Calculated properties

compound  system  functional  remark  energy relative to AbC AbbA stacking [meV per unit cell]  interlayer spacing d (between the facing atomic planes) [angstrom]  electrostatic potential jump from the vacuum below to the vacuum above [mV]
bilayer of GaSe-type GaInS2 (S-Ga-In-S from the bottom) on ZrS2 midway between AbC AbbA and AbC BccB stacking  bottom-up stacking notation, uppercase anions, strained into a commensurate 1×1 cell  rev-vdW-DF2  not checked against measurements  23.77  3.125  -327.1